r²SCAN+rVV10 predicts that TaCo2Te3 (P21/m) has a formation energy of -0.3 eV/atom. r2SCAN gives the (010) surface of WMo (Cmme) (8.9 Å film) a surface energy of 3.2 J/m2. r²SCAN+rVV10 gives H at the N position (H_N) in marcasite-type RuN2 (1 in 16) a density of states within about 0.4 eV of the Fermi level of 0.469 states/eV per atom. rMS-RPBEl gives Ag at the Pt position (Ag_Pt) in Fe2Pt (Fd-3m) (1 in 8) a density of states within about 0.4 eV of the Fermi level of 0.590 states/eV per atom, a spin polarisation near the Fermi level of -29.39 %, a net spin moment of the cell of 46.54 μB and a largest spin moment on one atom of 2.756 μB. BEEF-vdW gives ScTaGa(100) (P4/nmm) (9.7 Å film) (remark: doubtful: it includes the strain energy of another functional's geometry) a surface energy of 1.9 J/m2. PBEsol predicts that LaCuNiGe2(100) (I-4m2) (8.3 Å film) (remark: doubtful) has a density of states within about 0.2 eV of the Fermi level of 0.713 states/eV per atom. PBEsol predicts that CaCo6Sb4 (P-6m2) has a density of states within about 0.4 eV of the Fermi level of 0.823 states/eV per atom, a spin polarisation near the Fermi level of -5.92 % and a largest spin moment on one atom of 0.204 μB. HISS+SOC predicts that In2AlAs2Sb(100) (I-4m2) (4.3 Å film) has an electron affinity of 3.4 eV. AM05 gives Ca3Pd2Sn3 (C2/m) (remark: doubtful: it includes the strain energy of another functional's geometry) a formation energy of -0.7 eV/atom. PET-OMat-S (machine-learned potential) predicts that Ga6PSb4As (C2) has a longitudinal speed of sound in a polycrystal of 4.241 km/s, a transverse speed of sound in a polycrystal of 2.490 km/s and an elastic Debye temperature of 273.2 K. LDA gives La3Y5S8 (R-3m) a density of states within about 0.4 eV of the Fermi level of 0.455 states/eV per atom. PBEsol predicts that a neutral Ga vacancy (V_Ga) (next to 3 As and 1 Sb) in Ga2B4As3Sb3 (P3m1) (36-atom cell, from the pure elements) (remark: doubtful) has a formation energy of 1.4 eV. r2SCAN gives Au3Sb2(10-11) (P-3m1) (9.5 Å film) a work function of 4.4 eV. PET-OMat-S (machine-learned potential) gives Ti at the Ca position (Ti_Ca) (next to 12 Al, 3 Ba and 1 Ca) in ordered Ba0.25Ca0.75Al2 (P3m1) (1 in 9) a substitution energy of 1.3 eV. HSE06 gives the (110) surface of Ti3Ni2 (P4/mmm) (8.4 Å film) a density of states within about 0.2 eV of the Fermi level of 0.483 states/eV per atom. OFR2 predicts that Te at the Cl position (Te_Cl) (site 1 of 3) in WCl4 (C2/m) (1 in 24) has a net spin moment of the cell of 1 μB and a largest spin moment on one atom of 0.301 μB.